Computed values

Formula; Case; Theory; Remark; Result
amorphous HfO2/amorphous In2O3 heterostructure; "added N atom (bonded to 1 In at 2.07 Å and 3 Hf at 2.12 to 2.25 Å; 1.5 Å into the amorphous HfO2 from the interface) at an O vacancy with 2 N in place of 2 O beside it (charge +3; spin moment 1 μB; 1.0 Å into the amorphous In2O3 from the interface) in a stack"; HSE06 ΔSCF; "atoms' shifts narrowly missed their lab check; one small model of the interface; the mean of any spin-split line; includes a wider rearrangement of the stack; an unsure alignment; atoms move off their sites; the defect has rebonded away from its first site"; N 1s BE vs. amorphous In2O3 VBM (calibrated to one measured line) 393.77 eV
Si(100)-2×1 surface saturated with H–Si–Si–OH dimers, all oriented the same way within a row; "N atom (in a molecule with no bond to the surface; bonded to 3 C; one of 2 alike) of intact adsorbed 1,3-dimethylimidazol-2-ylidene, coverage 0.85 per nm²"; PBEsol ΔSCF on r²SCAN+rVV10 geometries; "the surface is metastable, as it has a lower form; at best metastable, as a reacted form is lower; less sure, as electrons probably drifted into a level that the hole pulls down"; N 1s core ionization energy (relative to the vacuum level of the surface with no adsorbate, calibrated using one experimental peak) 406.16 eV
Mo(110), with half a layer of O in threefold hollows (2×1); "N atom (bonded to 2 C and Ti; one of 2 alike) of intact adsorbed Ti(NMe2)4, coverage 0.89 per nm²"; RPBE ΔSCF on r²SCAN+rVV10 geometries; "its lab check passed, but had no case like this; at best metastable, as a reacted form is lower"; BE(N 1s) relative to the Fermi edge with single-line experimental calibration 397.84 eV
fluorinated (001) surface of monoclinic HfO2 with a bridging F coverage of 7.6 nm⁻²; N atom (bonded to N, and to Hf of the surface) of intact adsorbed N2, coverage 0.95 per nm²; PBEsol ΔSCF on r²SCAN+rVV10 geometries; "its lab check passed, but had no case like this; one of several forms of this termination; the surface is metastable, as it has a lower form; less sure, as electrons probably drifted into a level that the hole pulls down"; N 1s core ionization energy (relative to the vacuum level of the surface with no adsorbate, calibrated using one experimental peak) 408.49 eV
hydroxylated monoclinic ZrO2(-111), with 4.5 bridging OH per nm²; "N atom (bonded to 2 C and Zr, and to Zr of the surface; one of 2 alike) of intact adsorbed Zr(NMe2)4, coverage 0.75 per nm²"; r²SCAN ΔSCF on r²SCAN+rVV10 geometries; "its lab check passed, but had no case like this; a bond of the surface opens"; N 1s core ionization energy (relative to the vacuum level of the surface with no adsorbate, calibrated using one experimental peak) 402.39 eV
fully NH-covered TiN(111), with NH on the N sites that continue the bulk lattice; "surface N atom (bonded to 3 Ti, and to C of the adsorbate; 0.2 Å above the adsorbate-free surface's top heavy atom) beside intact adsorbed CO, coverage 1.08 per nm²"; RPBE ΔSCF on r²SCAN+rVV10 geometries; "its lab check passed, but had no case like this; an idealized termination; a bond of the surface opens"; "BE(N 1s) relative to the Fermi edge with single-line experimental calibration 399.12 eV; N 1s binding energy shift relative to the substrate peak 1.90 eV"
OH/NH-terminated β-Si3N4(0001) with 6.0 OH nm⁻² and 6.0 NH nm⁻²; "surface N atom (bonded to 2 H and 2 Si; donating 2 H bonds to O; 1.3 Å below the adsorbate-free surface's top heavy atom) beside intact adsorbed AlMe2Cl, coverage 0.67 per nm²"; r²SCAN ΔSCF on r²SCAN+rVV10 geometries; "its lab check passed, but had no case like this; the surface is metastable, as it has a lower form; a bond of the surface opens"; "N 1s core ionization energy (relative to the vacuum level of the surface with no adsorbate, calibrated using one experimental peak) 405.34 eV; N 1s binding energy shift relative to the substrate peak 2.51 eV; initial-state component of the N 1s binding energy shift with respect to the substrate line 1.87 eV; N 1s core-level shift from the substrate line (final-state part only) 0.64 eV"
bare Co(0001); "N atom (in C2H6N; bonded to 2 C, and to 2 Co of the surface) of the adsorbed product of the step Ti(NMe2)4 → Ti(NMe2)3* + NMe2*, coverage 1.19 per nm²"; PBEsol ΔSCF on r²SCAN+rVV10 geometries; "its lab check passed, but had no case like this; the product may have lower forms"; BE(N 1s) relative to the Fermi edge with single-line experimental calibration 398.24 eV